{"formula": "4H-silicon carbide", "case": "complex of a beryllium-for-silicon substitution and an arsenic-for-silicon substitution, 4H polytype, charge 0, spin 1/2, on the hexagonal site of Si and the quasi-cubic site of Si, about C1 symmetry, nucleus: Si with 4 C at 1.86 to 1.90 Å, 1.86 Å from the atom with the most spin, the highest in isotropic coupling's size of 3 such", "xc": "PBEsol on HSE06 geometries", "remark": "the isotropic part lacks core polarization", "isotropic ²⁹Si hyperfine coupling a [MHz]": 18.4, "axial ²⁹Si hyperfine coupling b (A∥ = a + 2b) [MHz]": -0.96}